Computed values

orthorhombic TbMoB4 (terbium molybdenum boride) [Pbam, orthorhombic] by r²SCAN -> mean phonon frequency (Tb) 144 cm-1, mean phonon frequency (Mo) 248 cm-1, mean phonon frequency (B) 606 cm-1
rhombohedral Cs3Tl2Cl9 (cesium thallium chloride) [R-3c, rhombohedral] by r2SCAN+rVV10 -> mean phonon frequency (Cs) 52 cm-1, mean phonon frequency (Tl) 84 cm-1, mean phonon frequency (Cl) 146 cm-1
monoclinic CuCdGaS3 (copper cadmium gallium sulfide) [Cm, monoclinic] by r²SCAN (remark: signs depend on the cell's orientation) -> piezoelectric stress coefficient (e11) 0.31 C/m², piezoelectric stress coefficient (e12) -0.13 C/m², piezoelectric stress coefficient (e13) -0.13 C/m², piezoelectric stress coefficient (e15) -0.07 C/m², piezoelectric stress coefficient (e24) 0.15 C/m², piezoelectric stress coefficient (e26) -0.13 C/m²
tetragonal LaIr2Ge2 (lanthanum iridium germanide) [P4/nmm, tetragonal] by r²SCAN -> rms displacement along one axis at 298 K (La) 0.081 Å, rms displacement along one axis at 298 K (Ir) 0.074 Å, rms displacement along one axis at 298 K (Ge) 0.076 Å